First-principles data

Au5Zn2 in C2/c, no. 15; r2SCAN+SOC; N(E) within ~0.4 eV of EF: 0.254 states/eV per atom
Sc2Rh4Zn2B in I4/mmm, no. 139; DFT-r2SCAN; volume per atom: 14.2 Å³ per atom
Cs2SnCl4Br2 (100) in I4/mmm, no. 139, 3.8 Å thick film; DFT-r2SCAN; E_surf: 0.13 J m-2
IrCoNi2Al4 (100) in I4mm, no. 107, 6.0 Å thick film; DFT-HSE06; N(E) within ~0.2 eV of EF: 0.429 states/eV per atom
TiAlN in I-4m2, no. 119; DFT-PBEsol (remark: without LO-TO splitting); highest Γ-point phonon frequency: 665 cm⁻¹
Cd4HgTe5 (100) in I-4m2, no. 119, 9.2 Å thick film; DFT-PBEsol; electron affinity χ: 4.01 eV
Sr3Mg3In8 in Immm; DFT-r2SCAN; N(E) within ~0.4 eV of EF: 0.326 states/eV per atom
AuSnBi (11-20) in P3m1, no. 156, 6.3 Å thick film; DFT-HSE06 (remark: doubtful: it includes the strain energy of another functional's geometry); E_surf: 0.47 J m-2
Sc3Zn9Al2 in C2/m, no. 12; DFT-PBEsol; N(E) within ~0.4 eV of EF: 0.457 states/eV per atom
theta-Al2Cu, Nb-on-Cu substitution, doped with 25% niobium; MS-B86bl; N(E) within ~0.4 eV of EF: 0.410 states/eV per atom
Ba2Mg3Si4 in P-1, no. 2, Zr-on-Ba substitution (14-fold site), 1 in every 8 substituted; DFT-HSE06; N(E) within ~0.4 eV of EF: 0.276 states/eV per atom
Y3PBi2 (10-10) in P-3m1, no. 164, 14.6 Å thick film; DFT-PBEsol; E_vac − EF: 3.46 eV
HBiSe2O6 in Cc, sheet, 3 layers; SCAN (remark: doubtful); electron affinity χ: 2.37 eV
La6OsI10 in P-1, neutral La vacancy (site 2 of 3), 34-atom cell, from the pure elements; r2SCAN+D3(BJ)-ATM (remark: doubtful: it includes the strain energy of another functional's geometry); defect formation enthalpy ΔHf: 2.46 eV
MgMnP (100) in P4/nmm, no. 129, 9.3 Å thick film; optB86b-vdW; E_vac − EF: 4.33 eV
HfZrFe2Cu in Cc, no. 9; DFT-r2SCAN; mean nearest-neighbour (NN) distance of zirconium for a coordination number of 15: 2.966 Å; mean nearest-neighbour (NN) distance of hafnium for a coordination number of 15: 2.963 Å